compound	symmetry	method	unscreened plasma frequency [eV]	Fermi-surface rms average of vF [×10⁵ m/s]	product of electrical resistivity ρ and carrier mean free path λ [×10⁻¹⁶ Ω m²]	minimum plasma frequency [eV]	largest intraband plasma frequency [eV]	electrical resistivity times electron mean free path (ρ·λ) for transport along the best axis [×10⁻¹⁶ Ω m²]
MgSb3	#25	r2SCAN+rVV10	4.59	8.61	22.9	2.39	5.79	17.0
MnFe2SnC	C2/m	DFT-r2SCAN	2.15	2.80	32.8	1.82	2.37	26.8
HfMg14Sb	#38	DFT-r2SCAN	4.32	5.80	16.5	3.88	4.72	14.4
NiSb2U	#129	DFT-r2SCAN	2.91	3.40	21.3	1.56	3.38	16.2
MnRh6Sn	P4/mmm	DFT-r2SCAN	3.27	2.64	13.9	3.22	3.36	12.7
GaIrNi	#8	DFT-r2SCAN	4.22	4.32	14.0	3.39	4.83	11.7
Ni14PtCu	Amm2	DFT-r2SCAN	5.13	3.18	8.51	4.77	5.33	7.98
Mg5Ag4Au	P4/mmm	DFT-r2SCAN	7.95	12.7	10.2	7.85	8.01	9.83
Ge5Sr	#74	DFT-r2SCAN	5.15	9.67	19.2	2.17	7.83	8.74
PdAg2	I4/mmm	DFT-r2SCAN	7.28	9.77	9.70	7.24	7.30	9.04
Co2Ge4Ho3	#12	DFT-r2SCAN	2.24	2.78	30.1	1.74	2.58	23.6
Cr8Mn	#139	DFT-r2SCAN	2.32	2.70	26.2	2.16	2.40	24.6